formula & space group & functional & result \\
\hline
Sr3Mg2As4 & C2/m & r2SCAN+rVV10 & As–As nearest-neighbor distance 2.50 Å; nearest-neighbour Mg–As distance 2.64 Å; nearest-neighbour Sr–As distance 3.15 Å \\
SnZnSm & #194 & DFT (r2SCAN) & per-atom electron population of the occupied Sn(5p) states 3.4; centroid of the occupied Sn 5p PDOS (EF = 0) -2.50 eV \\